Formula; Theory; Remark; Energy relative to the diamond cubic phase [meV/atom]
β-Sn; HSE06; doubtful: it includes the strain energy of another functional's geometry; 106.8